RbBC (space group P63/mmc, no. 194) was studied in LDA (remark: doubtful: it includes the strain energy of another functional's geometry), where its formation enthalpy equals 0.29 eV atom⁻¹.
rock-salt BaO (space group Fm-3m) (at 2 GPa) was studied in PBEsol, where its total (electronic + ionic) dielectric constant equals 79.4. In the lab, BaO (Fm-3m) at ambient pressure shows a static permittivity of 34 (at 248 and 333 K, 600 MHz).
CsSr2SbO (space group P4/mmm, no. 123) was studied in PBEsol, where its theoretical band gap E_g equals 0.00 eV.
Within r²SCAN, orthorhombic LaYO3 (space group Pnma, no. 62) (under 3 GPa pressure) is found to have a distance from La to its farthest first-shell neighbor of 2.779 Å and a ΔV/V of -1.982 %.